Simulation summary

NbSiAs [P4/nmm]
functional: r2SCAN meta-GGA
average Nb Bader charge: 1.16 e
average Si Bader charge: -0.40 e
average As Bader charge: -0.77 e

AuGa4Se7 [Pmn21]
functional: r²SCAN+rVV10
density of states at the Fermi energy including spin-orbit interaction: 0.37 per eV per atom

BaGaSn [P63/mmc]
functional: r2SCAN meta-GGA
bulk modulus B0: 39 GPa

CsKCd2BiSb [P3m1]
functional: r²SCAN+rVV10
number of electrons in occupied 5p states per Sb atom: 4.6
mean energy of the filled antimony 5p states measured from the Fermi level: -1.76 eV

Mg2Ag2Au3 [C2/m]
functional: r2SCAN meta-GGA
unscreened intraband plasma energy: 7.09 eV
smallest eigenvalue of the unscreened plasma frequency tensor: 6.77 eV
Q_LSP (−ε′/ε″) at 633 nm: 2.3
solar absorptance αs (opaque): 19 %
T_vis of a 10 nm film: 40 %
width of the hyperbolic frequency range: 0.00 eV

RbC2AsO6 [C2/c]
functional: HSE06 hybrid DFT
theoretical direct band gap: 6.31 eV
theoretical electronic band gap Eg with SOC included: 6.19 eV

NaCuO2 [C2/m]
functional: r2SCAN meta-GGA
average electron effective mass: 0.92 m_0

PrMo2Si2C [P4/mmm]
functional: r2SCAN meta-GGA
σ_abs/V for a small spherical nanoparticle in water at λ = 400–700 nm: 13 μm²/μm³
σ_abs/V for a small spherical nanoparticle in water at λ = 700–1350 nm: 5.1 μm²/μm³

Cu5PuBr12 [C2/m]
functional: r²SCAN+rVV10
theoretical electronic band gap Eg with SOC included: 0.00 eV

Sr2Cu3ZnGe4 [P-4m2]
functional: r2SCAN meta-GGA
product of resistivity and electron mean free path along the least favourable axis: 26.9 ×10⁻¹⁶ Ω m²

Sc3Ag4Ge2Si2 [Immm]
functional: r2SCAN meta-GGA
PDOS(EF) of scandium 3d orbitals per eV per atom of Sc: 0.48
PDOS(EF) of silver 4d orbitals per eV per atom of Ag: 0.055
PDOS(EF) of germanium 4s orbitals per eV per atom of Ge: 0.009
PDOS(EF) of germanium 4p orbitals per eV per atom of Ge: 0.10
PDOS(EF) of silicon 3p orbitals per eV per atom of Si: 0.24

C10H12O3 [P21]
functional: HSE06 hybrid DFT
theoretical direct band gap: 5.33 eV
theoretical electronic band gap Eg with SOC included: 5.12 eV